Simulation summary

* ordered Cs0.5K0.5S [No. 194], interstitial hydrogen atom: the study of a defect (r²SCAN+rVV10, against HSE06's band edges) formation energy of the defect with the Fermi level at mid-gap, under growth conditions that favour it 0.73 eV
* Y2TeS2 [No. 15], phosphorus on the sulfur site: the study of a defect (r²SCAN+rVV10, against HSE06's band edges) formation energy of the defect with the Fermi level at mid-gap, under growth conditions that favour it 1.02 eV
* K3SbS4 [Cmc21], interstitial H: the study of a defect (r²SCAN+rVV10, against HSE06's band edges) formation energy of the defect with the Fermi level at mid-gap, under growth conditions that favour it 1.44 eV
* BaHfN2 [No. 129], interstitial hydrogen atom: the study of a defect (r²SCAN, against HSE06's band edges) formation energy of the defect with the Fermi level at mid-gap, under growth conditions that favour it 0.30 eV, formation energy of interstitial H⁺ with the Fermi level at the valence band maximum -0.84 eV
* rhombohedral BiAlO3 [No. 161], beryllium on the aluminum site: the study of a defect (r²SCAN, against HSE06's band edges) formation energy of the defect with the Fermi level at mid-gap, under growth conditions that favour it 0.87 eV
* K2TiS3 [No. 15], interstitial hydrogen atom: the study of a defect (r²SCAN+rVV10, against HSE06's band edges, with one trapped carrier's self-interaction removed) formation energy of the defect with the Fermi level at mid-gap, under growth conditions that favour it 1.15 eV
* Na2Al2Si3O10 [No. 2], fluorine on the oxygen site: the study of a defect (r²SCAN, against HSE06's band edges) formation energy of the defect with the Fermi level at mid-gap, under growth conditions that favour it -0.07 eV
* K2ZnF4 [I4/mmm], Ca on K's site: the study of a defect (r²SCAN, against HSE06's band edges, with one trapped carrier's self-interaction removed) formation energy of the defect with the Fermi level at mid-gap, under growth conditions that favour it 0.03 eV